Simulation summary

With SevenNet-0 (machine-learned potential), we obtain for a (11-20)-oriented surface of rhombohedral MgCdSe2 (R-3m) (t_film = 5.9 Å) an E_surf of 0.6 J/m2.
Calculations on the (010) surface of Ga3AlN3P (Cm) (5.0 Å film) with DFT (r2SCAN) yield an E_surf of 1.2 J/m2.
Calculations on a (100)-oriented surface of monoclinic Ni2GeSi (P21) (t_film = 4.6 Å) with DFT (PBE) (remark: doubtful: it includes the strain energy of another functional's geometry) yield an E_surf of 0.6 J/m2.
With DFT (r2SCAN), we obtain for the (110) surface of HfSnS4 (Imma) (5.1 Å film) an E_surf of 0.4 J/m2.
Calculations on a (001)-oriented surface of monoclinic Co2SbAsS2 (P21) (t_film = 17.2 Å) with DFT (PBE) yield an E_surf of 0.8 J/m2.
Calculations on a (100)-oriented surface of monoclinic SnGeSiN4 (P21/m) (t_film = 14.2 Å) with PBE+D3(BJ) (remark: doubtful: it includes the strain energy of another functional's geometry) yield an E_surf of 2.0 J/m2.
Calculations on a (001)-oriented surface of orthorhombic dicobalt carbide (Pnnm) (t_film = 7.1 Å) with RPBE (remark: doubtful: it includes the strain energy of another functional's geometry) yield an E_surf of 3.1 J/m2.
With SevenNet-l3i5 (machine-learned potential), we obtain for a (11-20)-oriented surface of rhombohedral ZnAl (R-3m) (t_film = 8.6 Å) an E_surf of 0.8 J/m2.
With revTPSS, we obtain for a (110)-oriented surface of chalcopyrite lithium selenoindate (t_film = 6.3 Å) (remark: doubtful: it includes the strain energy of another functional's geometry) an E_surf of 0.4 J/m2.
Calculations on a (010)-oriented surface of orthorhombic Sc2Pt3Si2 (Pbam) (t_film = 8.7 Å) with vdW-DF-cx (remark: doubtful: it includes the strain energy of another functional's geometry) yield an E_surf of 2.2 J/m2.
With PBEsol+D3(BJ), we obtain for the (11-20) surface of KBiS2 (R-3m) (8.3 Å film) an E_surf of 0.7 J/m2.
With DFT (PBE), we obtain for a (001)-oriented surface of C54 titanium disilicide (Fddd) (t_film = 6.4 Å) an E_surf of 1.9 J/m2.
With rev-vdW-DF2, we obtain for the (001) surface of HfTiSi4 (C2/m) (21.7 Å film) (remark: doubtful: it includes the strain energy of another functional's geometry) an E_surf of 1.7 J/m2.
With DFT (PBE), we obtain for a (10-10)-oriented surface of epsilon-tantalum(III) nitride (P-62m) (t_film = 15.1 Å) an E_surf of 3.3 J/m2.
Calculations on a (110)-oriented surface of NaCl-type thallium monoiodide (t_film = 7.6 Å) with DFT (PBE) yield an E_surf of 0.1 J/m2.
With DFT (PBEsol), we obtain for a (10-10)-oriented surface of trigonal NiZnSn2 (P-3m1) (t_film = 10.8 Å) an E_surf of 0.9 J/m2.
With PET-OMAD-S (machine-learned potential), we obtain for the (010) surface of W3MoSi8 (Cmmm) (11.8 Å film) an E_surf of 2.5 J/m2.
With MACE-MPA-0+D3(BJ) (machine-learned potential), we obtain for a (100)-oriented surface of tetragonal hafnium(IV) oxide (t_film = 7.1 Å) an E_surf of 1.4 J/m2.
Calculations on the (100) surface of C54 TiGe2 (Fddd) (5.0 Å film) with MACE-MPA-0 (machine-learned potential) yield an E_surf of 1.4 J/m2.
With DFT (PBEsol), we obtain for a (100)-oriented surface of tetragonal LiFeP (P4/nmm) (t_film = 9.2 Å) (remark: doubtful: it includes the strain energy of another functional's geometry) an E_surf of 1.8 J/m2.
Calculations on a (110)-oriented surface of aluminium arsenide (t_film = 6.1 Å) with DFT (PBEsol) (remark: doubtful: it includes the strain energy of another functional's geometry) yield an E_surf of 0.8 J/m2.
With DFT (PBEsol), we obtain for the (010) surface of Cd2SnO4 (Pbam) (10.0 Å film) an E_surf of 0.9 J/m2.
With rSCAN, we obtain for a (001)-oriented surface of palladium (t_film = 15.5 Å) (remark: doubtful: it includes the strain energy of another functional's geometry) an E_surf of 1.7 J/m2. In the lab, Pd (fcc, Fm-3m) shows a mean surface energy of 2.1 J/m².
Calculations on a (0001)-oriented surface of trigonal tellurium (P3121) (t_film = 10.0 Å) with DFT (r2SCAN) yield an E_surf of 0.4 J/m2.